Simulation summary

Calculations on ion-pair production in the gas phase (e + AuBr2 → AuBr⁺ + Br⁻ + e) with CCSD(T)//ωB97X-D3(BJ) (remark: not checked against measurements) yield a thermochemical threshold energy at 0 K of 8.60 eV. Calculations on ion-pair production in the gas phase (e + CHFClI → CHFI⁺ + Cl⁻ + e) with CCSD(T)//ωB97X-D3(BJ) (remark: not checked against measurements) yield a thermochemical threshold energy at 0 K of 7.92 eV. Calculations on the gas-phase dissociative electron attachment e⁻ + AlMe2(O2CH) → AlMe2 + O2CH⁻ with PBE0-D3(BJ)//ωB97X-D3(BJ) (remark: not checked against measurements) yield a thermochemical threshold energy at 0 K of 2.41 eV. Calculations on the gas-phase dissociative ionization e⁻ + PCl → P + Cl⁺ + 2 e⁻ with B2GP-PLYP-D3(BJ)//ωB97X-D3(BJ) (remark: not checked against measurements) yield a thermochemical threshold energy at 0 K of 16.16 eV. With r2SCAN-D4//ωB97X-D3(BJ), we obtain for the gas-phase dissociative electron attachment e⁻ + Ru(CO)3(tBu-dad) → Ru(CO)3 + tBu-dad⁻ (tBu-dad: 1,4-di-tert-butyl-1,4-diazabutadiene) (remark: not checked against measurements) a thermochemical threshold energy at 0 K of 2.53 eV. With PBE0-D3(BJ)//ωB97X-D3(BJ), we obtain for the gas-phase dissociative ionization e⁻ + SiF3(hfac) → SiF3 + hfac⁺ (rearranged) + 2 e⁻ (hfac: hexafluoroacetylacetonato) (remark: not checked against measurements) a thermochemical threshold energy at 0 K of 14.49 eV. Calculations on the gas-phase ion-pair formation e⁻ + IrO2F → IrO2⁺ + F⁻ + e⁻ with PBE0-D3(BJ)//ωB97X-D3(BJ) (remark: not checked against measurements) yield a thermochemical threshold energy at 0 K of 11.35 eV. Calculations on the gas-phase dissociative ionization e⁻ + Fe(dmbd)(CO)2 → Fe(dmbd)(CO) + CO⁺ + 2 e⁻ (dmbd: 2,3-dimethylbutadiene) with r2SCAN-D4//ωB97X-D3(BJ) (remark: not checked against measurements; a ground state's spin is unsure) yield a thermochemical threshold energy at 0 K of 15.48 eV. With B2GP-PLYP-D3(BJ)//ωB97X-D3(BJ), we obtain for the gas-phase dissociative ionization e⁻ + SnCl2(OiPr) → SnCl(OiPr)⁺ + Cl + 2 e⁻ (remark: not checked against measurements) a thermochemical threshold energy at 0 K of 10.90 eV. With PBE0-D3(BJ)//ωB97X-D3(BJ), we obtain for the gas-phase ion-pair formation e⁻ + BMe2I → BMe2⁺ + I⁻ + e⁻ (remark: not checked against measurements) a thermochemical threshold energy at 0 K of 6.79 eV. Calculations on the gas-phase ion-pair formation e⁻ + HfCp2(OH) → HfCp2⁺ + OH⁻ + e⁻ with B2GP-PLYP-D3(BJ)//ωB97X-D3(BJ) (remark: not checked against measurements) yield a thermochemical threshold energy at 0 K of 9.11 eV. With CCSD(T)//ωB97X-D3(BJ), we obtain for the gas-phase dissociative electron attachment e⁻ + SiMe2(NHSiMe3) → SiMe2 + NHSiMe3⁻ (remark: not checked against measurements) a thermochemical threshold energy at 0 K of 1.84 eV. Calculations on the gas-phase ion-pair formation e⁻ + SnMe3(OiPr) → SnMe2(OiPr)⁺ + CH3⁻ + e⁻ with ωB97M-V//ωB97X-D3(BJ) (remark: not checked against measurements) yield a thermochemical threshold energy at 0 K of 9.29 eV. Calculations on the gas-phase dissociative ionization e⁻ + Zr(NMe2)(OH) → Zr(NMe2)⁺ (rearranged) + OH + 2 e⁻ with r2SCAN-D4//ωB97X-D3(BJ) (remark: not checked against measurements; a ground state's spin is unsure) yield a thermochemical threshold energy at 0 K of 10.98 eV. Calculations on ion-pair production in the gas phase (e + SiFBr2I → SiFBrI⁺ + Br⁻ + e) with ωB97M-V//ωB97X-D3(BJ) (remark: not checked against measurements) yield a thermochemical threshold energy at 0 K of 8.28 eV. Calculations on the process e⁻ + GeCl3(OSiH3) → GeCl3⁻ + SiH3O (DEA, gas phase) with PBE0-D3(BJ)//ωB97X-D3(BJ) (remark: not checked against measurements) yield a thermochemical threshold energy at 0 K of 0.38 eV. With r2SCAN-D4//ωB97X-D3(BJ), we obtain for ion-pair production in the gas phase (e + MoF2Cl4 → MoFCl4⁺ + F⁻ + e) (remark: not checked against measurements) a thermochemical threshold energy at 0 K of 9.06 eV. With ωB97M-V//ωB97X-D3(BJ), we obtain for the gas-phase ion-pair formation e⁻ + SiCl3(NEt2) → SiCl3⁻ + NEt2⁺ (rearranged) + e⁻ (remark: not checked against measurements) a thermochemical threshold energy at 0 K of 6.28 eV. Calculations on the gas-phase dissociative electron attachment e⁻ + BMeF2 → BMeF + F⁻ with PBE0-D3(BJ)//ωB97X-D3(BJ) (remark: not checked against measurements) yield a thermochemical threshold energy at 0 K of 3.99 eV. Calculations on the gas-phase dissociative electron attachment e⁻ + Fe(CO)3(OH2) → Fe(CO)3⁻ + H2O with PBE0-D3(BJ)//ωB97X-D3(BJ) (remark: not checked against measurements; a ground state's spin is unsure) yield a thermochemical threshold energy at 0 K of -0.82 eV. Calculations on the gas-phase ion-pair formation e⁻ + VI → V⁺ + I⁻ + e⁻ with PBE0-D3(BJ)//ωB97X-D3(BJ) (remark: not checked against measurements) yield a thermochemical threshold energy at 0 K of 6.82 eV. Calculations on the gas-phase dissociative electron attachment e⁻ + Hf(NMe2)(OMe) → Hf(NMe2) + OCH3⁻ with ωB97M-V//ωB97X-D3(BJ) (remark: not checked against measurements) yield a thermochemical threshold energy at 0 K of 3.63 eV. Calculations on the gas-phase ion-pair formation e⁻ + TeH(NMe2) → TeH⁻ + NMe2⁺ + e⁻ with CCSD(T)//ωB97X-D3(BJ) (remark: not checked against measurements; a ground state's spin is unsure; the ion is taken intact, though it has a lower isomer) yield a thermochemical threshold energy at 0 K of 8.64 eV. With B2GP-PLYP-D3(BJ)//ωB97X-D3(BJ), we obtain for the gas-phase ion-pair formation e⁻ + SiMeBr → SiMe⁺ + Br⁻ + e⁻ (remark: not checked against measurements) a thermochemical threshold energy at 0 K of 7.53 eV. Calculations on the gas-phase dissociative electron attachment e⁻ + GaCl2(NEt2) → GaCl(NEt2)⁻ + Cl with PBE0-D3(BJ)//ωB97X-D3(BJ) (remark: not checked against measurements) yield a thermochemical threshold energy at 0 K of 2.03 eV. With B2GP-PLYP-D3(BJ)//ωB97X-D3(BJ), we obtain for the gas-phase dissociative ionization e⁻ + GeMeEt → GeMe⁺ + C2H5 + 2 e⁻ (remark: not checked against measurements) a thermochemical threshold energy at 0 K of 9.50 eV. Calculations on ion-pair production in the gas phase (e + ReO3H → ReO2H⁺ + O⁻ + e) with CCSD(T)//ωB97X-D3(BJ) (remark: not checked against measurements; some of this molecule's thresholds have a large triples correction) yield a thermochemical threshold energy at 0 K of 14.62 eV. With B2GP-PLYP-D3(BJ)//ωB97X-D3(BJ), we obtain for the gas-phase ion-pair formation e⁻ + HfCl4(NHMe2) → HfCl4⁻ + HNMe2⁺ + e⁻ (remark: not checked against measurements) a thermochemical threshold energy at 0 K of 8.32 eV. Calculations on ion-pair production in the gas phase (e + Mo(CO)(PF3) → CO⁺ + Mo(PF3)⁻ + e) with PBE0-D3(BJ)//ωB97X-D3(BJ) (remark: not checked against measurements; a ground state's spin is unsure) yield a thermochemical threshold energy at 0 K of 15.07 eV. Calculations on the gas-phase dissociative electron attachment e⁻ + PH2(iPr) → PH(iPr) + H⁻ with PBE0-D3(BJ)//ωB97X-D3(BJ) (remark: not checked against measurements) yield a thermochemical threshold energy at 0 K of 2.72 eV. With ωB97M-V//ωB97X-D3(BJ), we obtain for the gas-phase dissociative electron attachment e⁻ + tBu-dad → (CH3)3CNCHCHN⁻ + tBu (parent molecule: 1,4-di-tert-butyl-1,4-diazabutadiene) (remark: not checked against measurements) a thermochemical threshold energy at 0 K of 2.16 eV. Calculations on ion-pair production in the gas phase (e + SnF4(AsH3) → SnF3(AsH3)⁺ + F⁻ + e) with PBE0-D3(BJ)//ωB97X-D3(BJ) (remark: not checked against measurements) yield a thermochemical threshold energy at 0 K of 8.98 eV.